DFT results

1. CdSbTe2Cl (space group C2/m): HSE volume 32.3 Å³ per atom
2. PdCaSi3 (space group Cmmm): HSE volume 18.2 Å³ per atom
3. carbon diselenide (CSe2) (space group Pnma), at 2 GPa: r2SCAN+D3(BJ) volume 24.7 Å³ per atom
4. In2Sc2P3F3 (space group C2), -3% uniaxial strain along [010]: GGA-PBEsol volume 19.9 Å³ per atom
5. NbNi2Ge2 (space group I4/mmm): PET-OMat-S (machine-learned potential) volume 14.2 Å³ per atom
6. CuCsC2 (space group P4_2/mmc): r2SCAN+D3(BJ) volume 27.5 Å³ per atom
7. CaPb4Te2Se3 (space group Cm): PET-OMat-S (machine-learned potential) volume 31.6 Å³ per atom
8. ordered Al0.25Ga0.75N (space group Pmm2): MS-B86bl (remark: doubtful: the cell isn't fully relaxed) volume 11.3 Å³ per atom